{"formula": "Be", "sg": "Pnma", "xc": "DFT-r2SCAN", "theoretical electronic band gap [eV]": 0.0, "experimental value": "Be (P63/mmc): band gap = 0 eV (a metal, no gap)"}
{"formula": "Ba2MnRuO6", "sg": "I4/mmm", "xc": "r2SCAN+U", "shear modulus G [GPa]": 86, "elastic modulus (E) [GPa]": 215}